First-principles data

HSE06 predicts that Co2FeAu3O6 (space group C2/m) (temperature: 300) has a relative weight of the four-phonon channel in the scattering of phonons that carry heat, from HSE06-based Boltzmann transport at 300 K of 12.3 % and a thermal-conductivity-weighted median phonon mean free path at 300 K from HSE06 BTE calculations of 80.1 nm.